Calculated properties

Formula  Theory  Remark  Result
amorphous Ge$_{0.21}$As$_{0.09}$Te$_{0.28}$Se$_{0.42}$  r2SCAN+rVV10  a learned potential made the glass  mass per unit volume 4.716 g cm⁻³; elastic modulus 18.0 GPa; average atomic coordination 2.53; average distance between bonded atoms 2.494 Å; formation energy -0.0755 eV per atom
amorphous Sn$_{0.64}$In$_{0.36}$O$_{1.82}$  r2SCAN+rVV10  a learned potential made the glass  mass per unit volume 6.604 g cm⁻³; elastic modulus 113 GPa; mean cation coordination number 5.83; average distance between bonded atoms 2.100 Å; formation energy -1.75 eV per atom
amorphous Si$_{0.3}$Ga$_{0.29}$Sn$_{0.21}$In$_{0.2}$O$_{1.755}$  r2SCAN+rVV10  a learned potential made the glass  mass per unit volume 4.906 g cm⁻³; elastic modulus 89.9 GPa; mean cation coordination number 4.79; average distance between bonded atoms 1.921 Å; formation energy -2.18 eV per atom
amorphous As–Te (40 at.% As and 60 at.% Te)  r2SCAN+rVV10  a learned potential made the glass  mass per unit volume 5.371 g cm⁻³; elastic modulus 19.1 GPa; average atomic coordination 2.47; formation energy 0.116 eV per atom
amorphous Ge45Te39Se16  r2SCAN+rVV10  a learned potential made the glass  mass per unit volume 5.275 g cm⁻³; elastic modulus 27.3 GPa; average atomic coordination 2.90; average distance between bonded atoms 2.630 Å; formation energy -0.00343 eV per atom
amorphous Al$_{0.5}$La$_{0.26}$Si$_{0.14}$Ta$_{0.1}$O$_{1.67}$  a learned potential  -  density (d) 4.511 g cm⁻³; total atom concentration 73.75 atoms/nm³; mean cation coordination number 5.193
amorphous Si$_{0.59}$B$_{0.24}$Mg$_{0.09}$Al$_{0.08}$O$_{1.75}$  r2SCAN+rVV10  a learned potential made the glass  mass per unit volume 2.293 g cm⁻³; elastic modulus 63.4 GPa; mean cation coordination number 3.84; average distance between bonded atoms 1.628 Å; formation energy -2.88 eV per atom
amorphous Ge$_{0.3}$As$_{0.34}$Te$_{0.36}$  r2SCAN+rVV10  a learned potential made the glass  mass per unit volume 5.232 g cm⁻³; elastic modulus 27.6 GPa; average atomic coordination 2.96; average distance between bonded atoms 2.579 Å; formation energy 0.0761 eV per atom
amorphous In$_{0.51}$Sn$_{0.35}$Mg$_{0.14}$O$_{1.605}$  r2SCAN+rVV10  a learned potential made the glass  mass per unit volume 6.407 g cm⁻³; elastic modulus 116 GPa; mean cation coordination number 5.62; average distance between bonded atoms 2.111 Å; formation energy -1.90 eV per atom
amorphous Al$_{0.41}$Ti$_{0.26}$Hf$_{0.23}$Mg$_{0.1}$O$_{1.695}$  r2SCAN+rVV10  a learned potential made the glass  mass per unit volume 5.167 g cm⁻³; elastic modulus 149 GPa; mean cation coordination number 5.37; average distance between bonded atoms 1.949 Å; formation energy -3.35 eV per atom
amorphous Ge$_{0.29}$Sb$_{0.05}$Se$_{0.66}$  r2SCAN+rVV10  a learned potential made the glass  mass per unit volume 4.242 g cm⁻³; elastic modulus 16.4 GPa; average atomic coordination 2.63; average distance between bonded atoms 2.409 Å; formation energy -0.197 eV per atom
amorphous W$_{0.67}$B$_{0.33}$  r²SCAN  a learned potential made the glass  mass per unit volume 16.35 g cm⁻³; average atomic coordination 11.7; average distance between bonded atoms 2.633 Å; formation energy 0.0680 eV per atom